DFT results

At the GGA-PBEsol level, orthorhombic tridymite (SiO2) (C2221) (-2% uniaxial strain along [100]) (remark: doubtful) shows a hole effective mass (harmonic mean over directions) of 2.729 m₀.
At the GGA-PBEsol level, hexagonal AsCaGaO (P6₃mc, hexagonal) shows a hole effective mass (harmonic mean over directions) of 0.210 m₀, a Voigt–Reuss–Hill shear modulus of 37.81 GPa, an isotropic Young's modulus in the Voigt–Reuss–Hill (VRH) scheme of 95.56 GPa, a c11 of 142.2 GPa and a c12 of 51.38 GPa.